{"compound": "Hf2Pd9Al", "space_group": "P4/mmm", "method": "DFT (r2SCAN)", "nearest neighbours (Pd–Al) [Å]": 2.75, "nearest neighbours (Pd–Pd) [Å]": 2.75, "nearest neighbours (Hf–Pd) [Å]": 2.77}
{"compound": "PrCo8P5", "space_group": "Pmmn", "method": "DFT (r2SCAN)", "nearest neighbours (Co–P) [Å]": 2.12, "nearest neighbours (Pr–Co) [Å]": 3.05}
{"compound": "Ca2CuZn3Ge4", "space_group": "P-4m2", "method": "DFT (r2SCAN)", "nearest neighbours (Zn–Ge) [Å]": 2.43, "nearest neighbours (Cu–Ge) [Å]": 2.52, "nearest neighbours (Ca–Ge) [Å]": 3.17}
{"compound": "BaLa2Mn3O9", "space_group": "P-3c1", "method": "r2SCAN+U", "nearest neighbours (Mn–O) [Å]": 1.96, "nearest neighbours (La–O) [Å]": 2.51, "nearest neighbours (Ba–O) [Å]": 2.68}
{"compound": "Fr2NbAt6", "space_group": "I4/mmm", "method": "r2SCAN+rVV10", "nearest neighbours (Nb–At) [Å]": 2.87, "nearest neighbours (Fr–At) [Å]": 4.15}
{"compound": "Ca2Zn4Ga3Al", "space_group": "P-4m2", "method": "DFT (r2SCAN)", "nearest neighbours (Zn–Ga) [Å]": 2.46, "nearest neighbours (Zn–Al) [Å]": 2.58, "nearest neighbours (Ca–Ga) [Å]": 3.16}
{"compound": "Rh3AuAl4", "space_group": "P4/mmm", "method": "DFT (r2SCAN)", "nearest neighbours (Rh–Al) [Å]": 2.57, "nearest neighbours (Au–Al) [Å]": 2.77}
{"compound": "Sc4Ta2Ga3N3", "space_group": "C2/c", "method": "DFT (r2SCAN)", "nearest neighbours (Ta–N) [Å]": 2.11, "nearest neighbours (Sc–N) [Å]": 2.20, "nearest neighbours (Ga–Ga) [Å]": 2.75}
{"compound": "Mn2AuC", "space_group": "R-3m", "method": "DFT (r2SCAN)", "nearest neighbours (Mn–C) [Å]": 2.01, "nearest neighbours (Mn–Au) [Å]": 2.78}
{"compound": "Fe22ZnC6", "space_group": "Fm-3m", "method": "DFT (r2SCAN)", "nearest neighbours (Fe–C) [Å]": 2.05, "nearest neighbours (Fe–Fe) [Å]": 2.39, "nearest neighbours (Fe–Zn) [Å]": 2.53}
{"compound": "RhZn5", "space_group": "P-62m", "method": "DFT (r2SCAN)", "nearest neighbours (Rh–Zn) [Å]": 2.64, "nearest neighbours (Zn–Zn) [Å]": 2.65}
{"compound": "Ba8PtGa2", "space_group": "C2/m", "method": "DFT (r2SCAN)", "nearest neighbours (Ba–Pt) [Å]": 3.37, "nearest neighbours (Ba–Ga) [Å]": 3.42}
{"compound": "C7H13ClN2O", "space_group": "P-1", "method": "r2SCAN+rVV10", "nearest neighbours (H–O) [Å]": 0.99, "nearest neighbours (H–N) [Å]": 1.05, "nearest neighbours (C–H) [Å]": 1.09, "nearest neighbours (C–N) [Å]": 1.28, "nearest neighbours (C–C) [Å]": 1.34, "nearest neighbours (H–Cl) [Å]": 2.01}
{"compound": "CsLiPaCl6", "space_group": "P-31c", "method": "r2SCAN+rVV10", "nearest neighbours (Li–Cl) [Å]": 2.58, "nearest neighbours (Pa–Cl) [Å]": 2.65, "nearest neighbours (Cs–Cl) [Å]": 3.43}
{"compound": "Y3Ga5", "space_group": "Cmcm", "method": "DFT (r2SCAN)", "nearest neighbours (Ga–Ga) [Å]": 2.63, "nearest neighbours (Y–Ga) [Å]": 2.90}
{"compound": "Ca5Pb9MnSi9O33", "space_group": "P-6", "method": "r2SCAN+U", "nearest neighbours (Si–O) [Å]": 1.59, "nearest neighbours (Pb–O) [Å]": 2.19, "nearest neighbours (Mn–O) [Å]": 2.23, "nearest neighbours (Ca–O) [Å]": 2.33}